| Compound | Case | Method | Result |
|---|---|---|---|
| aqueous [Sc(OH)(H2O)5]²⁺ | octahedral, singlet | ωB97M-V/SMD//B3LYP-D4 with no outer waters | Wiberg bond order from Sc to hydroxide 1.02; lowest Wiberg bond order from Sc to water 0.29; highest Wiberg bond order from Sc to water 0.36 |
| [Sc(OH)<sub>3</sub>(H<sub>2</sub>O)<sub>3</sub>](aq) | distorted octahedral coordination, spin singlet | ωB97M-V/SMD//B3LYP-D4 with no outer waters | Wiberg bond order from Sc to hydroxide 0.71; Wiberg bond order from Sc to water 0.25 |